Simulation summary

* Rb2Na2Pb4SbAs3 [Cm], +1% (001) biaxial strain: DFT-HSE06 longest center-to-vertex distance in the Pb coordination polyhedron 2.985 Å, lattice strain perpendicular to the (001) planes -0.544 %
* PbGeBr4 [P2/m]: r2SCAN+rVV10+SOC cell volume per atom 31.9 Å³ per atom
* Cd4Zn4Se7Te [Pmm2], strained +3% in shear between [001] and [100]: evGW@r2SCAN computed energy gap 1.64 eV
* KFeP [P4/nmm], 1.5 GPa: MACE-MPA-0 (machine-learned potential) cell volume per atom 23.9 Å³ per atom
* V9Nb2 [C2/m], at 6 GPa: DFT-PBEsol cell volume per atom 13.4 Å³ per atom
* Fe14AlGa [Cmmm]: HSE12 D(E) averaged from about 0.4 eV below to about 0.4 eV above EF 0.287 states/eV per atom, electron spin polarization in an energy window around EF -35.70 %, highest spin magnetic moment among all atomic sites 3.010 Bohr magnetons
* Li2SiTe3 [Imm2]: DFT-r2SCAN directional harmonic mean hole mass ⟨1/mh*⟩⁻¹ 0.720 m₀
* Y3Ni2Ag3 [P-62m], -1% (0001) biaxial strain: DFT-r2SCAN a-axis length 7.112 Å, lattice parameter c 3.677 Å, density ρ 7.296 g/cm3, ⟨dNN⟩ 2.804 Å, shortest Ni–X distance (X in the first shell) 2.791 Å, longest center-to-vertex distance in the Ni coordination polyhedron 2.827 Å
* Zr2Ti5C3N4 [R3m], +2.4% (0001) biaxial strain, out-of-plane dimension fixed: GFN1-xTB (tight binding) (remark: doubtful: the cell isn't fully relaxed) energy relative to the unstrained structure 12.37 meV per atom, average in-plane stress (σxx + σyy)/2 (tensile > 0) 10.43 GPa
* Mo3VS2Se6 [P3m1]: DFT-HSE06 computed energy gap 0.00 eV
* Nb3B2 [P4/mbm]: LAK D(E) averaged from about 0.2 eV below to about 0.2 eV above EF 0.246 states/eV per atom
* Al6N2P3As [P3m1], +2% (0001) biaxial strain: DFT (LDA) energy relative to the unstrained structure 7.906 meV per atom, average in-plane stress (σxx + σyy)/2 (tensile > 0) 3.678 GPa
* Lu2Pt5Si2 [P4/mmm]: DFT-HSE06 computed energy gap 0.00 eV
* AuGa2 [Fm-3m]: DFT-PBEsol D(E) averaged from about 0.2 eV below to about 0.2 eV above EF 0.309 states/eV per atom, Fermi-surface average of vF 11.19 10⁵ m/s, polycrystalline shear modulus in the Voigt-Reuss-Hill approximation 19.02 GPa, VRH Young's modulus 53.21 GPa, stiffness matrix element C11 102.7 GPa, stiffness matrix element C12 79.48 GPa
* Rb3SbSeTe3 [R3m]: DFT (LDA) conduction-band effective mass 0.43 m₀
* Cd5Zn2Te7 [R3m]: DFT-HSE06 computed minimum direct energy gap 1.560 eV
* Ta3NbMo2 [I4/mmm]: DFT-r2SCAN a-axis length 4.588 Å, lattice parameter c 19.51 Å, density ρ 13.39 g/cm3, ⟨dNN⟩ 2.800 Å, shortest Nb–X distance (X in the first shell) 2.819 Å, longest center-to-vertex distance in the Nb coordination polyhedron 2.826 Å
* InGaAlTe3 [Cm]: HSE06+D3(BJ) computed energy gap 1.78 eV
* hafnium germanate [Cmmm]: DFT-HSE06 a-axis length 6.473 Å, unit-cell parameter b 6.615 Å, lattice parameter c 3.040 Å, density ρ 8.041 g/cm3, ⟨dNN⟩ 1.928 Å
* NbRu5Al4 [P4/mmm]: DFT-PBEsol bulk modulus K 223 GPa
* MoPbO2 [P3m1]: rev-vdW-DF2 reflectivity R(λ = 589 nm) 60.77 %, index of refraction at 589 nm 1.385, optical extinction coefficient at a wavelength of 589 nm 2.904, index of refraction at 193 nm 2.341, optical extinction coefficient at a wavelength of 193 nm 1.277
* CoRh3Sb4S4 [R3]: PET-OMat-S (machine-learned potential) polycrystalline shear modulus in the Voigt-Reuss-Hill approximation 71.33 GPa, VRH Young's modulus 178.7 GPa, stiffness matrix element C11 211.5 GPa, stiffness matrix element C12 72.17 GPa, stiffness matrix element C13 79.10 GPa, stiffness matrix element C33 199.4 GPa
* ZnAl4As4S [R3m], -1.2% (0001) biaxial strain: TASK conduction-band effective mass 0.33 m₀
* Mo4Ag3O12 [Im-3]: DFT-HSE06 D(E) averaged from about 0.4 eV below to about 0.4 eV above EF 0.175 states/eV per atom
* Sn2Ta2SSe7 [P3m1], +1.6% biaxial strain in the (0001) plane: r2SCAN+D3(BJ) D(E) averaged from about 0.4 eV below to about 0.4 eV above EF 0.353 states/eV per atom, energy relative to the unstrained structure 5.831 meV per atom, average in-plane stress (σxx + σyy)/2 (tensile > 0) 2.403 GPa
* barium hexafluoronickelate(IV) [R-3m], +1.5% (0001) biaxial strain: r2SCAN-L cell volume per atom 13.7 Å³ per atom
* RuW3Ni2Ag2Al8 [Fmmm]: r2SCAN+rVV10 D(E) averaged from about 0.4 eV below to about 0.4 eV above EF 0.416 states/eV per atom
* Ba2SrZr2SnO9 [P-3m1]: SCAN (remark: doubtful: it includes the strain energy of another functional's geometry) E_form -3.30 eV atom⁻¹
* CuCo3Al2 [P4/mmm]: HISS net magnetic moment μ 0.55 μB/atom
* YScCTe [P63mc], on the lattice of YScCSe: DFT-r2SCAN D(E) averaged from about 0.2 eV below to about 0.2 eV above EF 0.130 states/eV per atom, polycrystalline shear modulus in the Voigt-Reuss-Hill approximation 80.83 GPa, VRH Young's modulus 204.9 GPa, stiffness matrix element C11 223.1 GPa, stiffness matrix element C12 92.49 GPa, stiffness matrix element C13 110.5 GPa
* C4H12Br4FeP [F-43m]: LDA+U highest spin magnetic moment among all atomic sites 3.941 Bohr magnetons
* RhIn2 [Fm-3m]: DFT-r2SCAN stiffness matrix element C44 31.68 GPa, Poisson's ratio (Voigt–Reuss–Hill average) 0.366, polycrystalline longitudinal sound velocity 4.132 km s⁻¹